Simulation summary

crystal; space group; method; result
PrSc3S6; P2_1/m; r²SCAN; "electron effective mass along the b axis 0.46 m₀; conduction-band effective mass at 4° from [101] 1.0 m₀; conduction-band effective mass at 3° from [10−1] 1.6 m₀"
Ca2Co3O8; P-1; r2SCAN+U; "conduction-band effective mass at 13° from [1−1−1] 18 m₀; conduction-band effective mass at 23° from [111] 28 m₀"
α-Ni2P2O7; -; r2SCAN+U; "conduction-band effective mass at 2° from [101] 34 m₀; electron effective mass along the b axis 37 m₀"
RbCoMnCl6; P1; r2SCAN+U+rVV10; "conduction-band effective mass along the [110] axis 4.5 m₀; conduction-band effective mass at 10° from [1−1−1] 17 m₀"
TlZnBe3F9; P-6c2; r²SCAN; "electron mass m* in the basal (ab) plane 1.9 m₀; electron effective mass me* along the c direction 0.49 m₀"
C4H4N6O2; P2_1/c; r2SCAN+rVV10; "electron effective mass along the b axis 1.3 m₀; electron effective mass me* along the c direction 3.1 m₀"
Na3PtGa3O8; R-3m; r²SCAN; "electron mass m* in the basal (ab) plane 0.76 m₀; electron effective mass me* along the c direction 1.8 m₀"
C13H9Cl2N5; P-1; r2SCAN+rVV10; "mn* at 23° to the bc-plane normal 4.1 m₀; conduction-band effective mass at 15° from [110] 4.7 m₀; electron effective mass in a direction tilted 7 degrees from the c axis 15 m₀"
K6FeBr8; I4/mmm; r2SCAN+U+rVV10; electron mass m* in the basal (ab) plane 30 m₀
Cs4Bi2CuCl12; C2/m; r2SCAN+rVV10; "electron effective mass along the b axis 2.2 m₀; conduction-band effective mass at 2° from [101] 4.0 m₀; conduction-band effective mass at 2° from [10−1] 43 m₀"
NiN2S2; C2/m; r2SCAN+rVV10; "electron effective mass along the a axis 0.62 m₀; electron effective mass along the b axis 0.65 m₀; me* (⊥ ab) 39 m₀"
Bi2VSe4; C2/m; r2SCAN+rVV10; "electron effective mass along the b axis 0.19 m₀; conduction-band effective mass at 2° from [101] 0.47 m₀; conduction-band effective mass at 8° from [10−1] 1.4 m₀"